First-principles data

Within DFT-r2SCAN, CuZn6Ga (space group P4/mmm) is found to have an abs(CQ) for Ga of 7.96 MHz and a highest-frequency Ga NQR line of 3.98 MHz.
Within DFT-r2SCAN, the scandium hafnium silicide ScHfSi2 (space group Amm2) is found to have a ħω_p of 3.52 eV, a vF,rms of 4.75 ×10⁵ m/s, a ρ0λ product of 19.2 ×10⁻¹⁶ Ω m², a minimum plasma energy ħω_p of 2.73 eV, a ħω_p (max) of 4.59 eV and a figure of merit ρλ along the optimal transport axis of 11.3 ×10⁻¹⁶ Ω m².
HfNbB2 (space group Amm2) was studied in DFT-r2SCAN, where its E_f equals -0.82 eV/atom.
Within DFT-HSE06, MgHgTe2 (space group R3m) is found to have a computed minimum direct band gap of 1.03 eV, a computed Eg^SOC of 0.73 eV and a computed lowest direct energy gap with spin–orbit effects of 0.73 eV.
Within DFT-r2SCAN, Sr3Ag2Ga9 intermetallic (space group Immm) is found to have a perceptual lightness L* of 83, a CIELAB a* (+ red, − green) of -1, a b* of -1 and a C* of 1.
Within DFT-r2SCAN, Sc4OsGa3 (space group P4/mmm) is found to have a D(EF) of 0.33 per eV per atom.
Sc2Pd5Pt intermetallic (space group Pbam) was studied in DFT-r2SCAN, where its E_f equals -0.91 eV/atom.
Within DFT-r2SCAN, ZrCu2Al5 intermetallic (space group I4/mmm) is found to have an unscreened Drude plasma frequency ħω_p of 5.17 eV, a smallest eigenvalue of the unscreened plasma frequency tensor of 3.44 eV, a lowest plasmon energy ħω_pl of 16.81 eV, a solar absorptance αs (opaque) of 40 %, a visible light transmittance of a 10 nm film of 17 % and a width of the photon-energy range with hyperbolic dispersion of 0.14 eV.
LaAuBi2 (space group P4/nmm) was studied in r2SCAN+rVV10, where its interband imaginary permittivity ε″ at 3 eV equals 14 and its interband imaginary permittivity ε″ at 5 eV equals 6.5.
TlCuSn2S4 (space group Cmcm) was studied in DFT-r2SCAN, where its C_abs/V of a small sphere in water (400–700 nm) equals 9.3 μm²/μm³ and its C_abs/V of a small sphere in water (700–1350 nm) equals 11 μm²/μm³.
Within DFT-r2SCAN, Li4NH (space group I41/a) is found to have a nitrogen 2p occupation number per atom of 5.0, an occupied N 2p band center relative to the valence band maximum of -0.76 eV, a hydrogen 1s occupation number per atom of 1.5 and an occupied H 1s band center relative to the valence band maximum of -3.67 eV.
Within r2SCAN+rVV10, the barium iron arsenide Ba2FeAs2 (space group Ibam) is found to have a D(EF) of 0.077 per eV per atom.
TlPHS3 (space group C2/m) was studied in r2SCAN shifted to the HSE06 gap, where its direct absorption onset at α = 1 μm⁻¹ equals 3.54 eV, its computed blueshift of the absorption onset from the bandgap equals 0.50 eV, its direct absorption onset at α = 10 μm⁻¹ equals 4.20 eV, its optical absorption coefficient for vertical transitions at a wavelength of 589 nm equals 0.00 per μm and its limiting efficiency of a 0.5-micrometre-thick solar cell based on the direct absorption spectrum equals 1.0 %.
Within DFT-HSE06, CuZn4(TeO3)4Cl2 (space group P-1) is found to have a maximum magnitude of the atomic-sphere moment μ(Cu) of 0.74 μ_B.
TiRhZn intermetallic (space group P-3m1) was studied in DFT-r2SCAN, where its avg. Bader charge (Ti) equals 1.46 e, its avg. Bader charge (Rh) equals -1.40 e and its avg. Bader charge (Zn) equals -0.06 e.
VRu intermetallic (space group P2/m) was studied in DFT-r2SCAN, where its D(EF) equals 0.48 per eV per atom.
Ti2Rh2SbAs (space group Pm) was studied in DFT-r2SCAN, where its single-crystal elastic constant C44 equals 63.7 GPa, its single-crystal elastic constant C55 equals 56.7 GPa, its single-crystal elastic constant C66 equals 56.3 GPa, its single-crystal elastic constant C15 equals -0.1 GPa, its single-crystal elastic constant C25 equals 10.3 GPa and its single-crystal elastic constant C35 equals -9.7 GPa.
Ni9CuAl2 intermetallic (space group P4/mmm) was studied in DFT-r2SCAN, where its avg. Bader charge (Ni) equals -0.46 e, its avg. Bader charge (Cu) equals 0.04 e and its avg. Bader charge (Al) equals 2.06 e.
Within r2SCAN+rVV10, C7H5KOS (space group C2/c) is found to have a density-of-states mass md* for holes of 15 m_e, a hole effective density of states (Nv) at 300 K of 1.4e+21 per cm³ and an energy spacing of the two uppermost valence bands of 0.00 eV.
Within DFT-r2SCAN, La9AlSn2 intermetallic (space group P4/mmm) is found to have a D(EF) of 1.25 per eV per atom.
Within r2SCAN+rVV10 shifted to the HSE06 gap, the thallium indium chloride TlInCl2 (space group P4mm) is found to have a direct absorption onset at α = 1 μm⁻¹ of 2.76 eV, a computed blueshift of the absorption onset from the bandgap of 0.01 eV, a direct absorption onset at α = 10 μm⁻¹ of 2.97 eV, an optical absorption coefficient for vertical transitions at a wavelength of 589 nm of 0.00 per μm and a limiting efficiency of a 0.5-micrometre-thick solar cell based on the direct absorption spectrum of 7.5 %.
C3H5LiO4 (space group P21/c) was studied in r2SCAN+rVV10, where its ratio of bulk modulus to shear modulus equals 2.29, its longitudinal speed of sound equals 4.38 km/s, its shear sound velocity equals 2.30 km/s, its mean acoustic wave velocity equals 2.57 km/s, its Debye temperature equals 367 K and its glass limit of κ_lat equals 1.1 W m⁻¹ K⁻¹.
MoIr2Al8 intermetallic (space group Immm) was studied in DFT-r2SCAN, where its D(EF) equals 0.12 per eV per atom.
the rubidium cerium scandium selenide RbCeScSe5 (space group Cmcm) was studied in DFT-HSE06, where its computed minimum direct band gap equals 1.43 eV, its computed Eg^SOC equals 1.14 eV and its computed lowest direct energy gap with spin–orbit effects equals 1.28 eV.